First-principles data

r2SCAN meta-GGA gives interstitial hydrogen in amorphous indium gallium oxide (In:Ga = 3:1) (averaged over the O sites of 1 In + 2 Ga type) (remark: a learned potential made the glass; not checked against measurements) an energy offset from the mean O site, q = +1 of -0.04 eV.